Simulation summary

Crystal & Symmetry & Theory & Result \\
\hline
Zr2ZnSb & P21/m & r²SCAN & real relative permittivity (n² − k²) at 633 nm 5.6; imaginary permittivity ε″ at 633 nm 16 \\
NaNpGeO5 & C2/c, no. 15 & r2SCAN shifted to the HSE06 gap & optical absorption edge at 1 μm⁻¹ (direct transitions only) 3.48 eV; computed optical absorption onset relative to E_g 0.15 eV; optical absorption edge at 10 μm⁻¹ (direct transitions only) 5.17 eV; direct absorption coefficient at 589 nm 0.00 per μm; ideal solar cell efficiency for a 0.5 μm thick absorber with direct absorption only 1.2 % \\
TlAuPaTe4 & P21/m, no. 11 & r2SCAN+rVV10 & 6s-projected electron count per Tl site in the occupied bands 1.9; barycentre of the filled part of the Tl 6s band referenced to the Fermi energy -5.56 eV; 6p-projected electron count per Tl site in the occupied bands 1.1; 5d-projected electron count per Au site in the occupied bands 9.6; barycentre of the filled part of the Au 5d band referenced to the Fermi energy -4.82 eV; 6d-projected electron count per Pa site in the occupied bands 2.9 \\
NbSbO5 & C2/c, no. 15 & HSE06 & computed min. direct gap 4.22 eV; computed band-gap energy (incl. SOC) 3.83 eV; computed minimum direct band gap with spin-orbit coupling 4.22 eV \\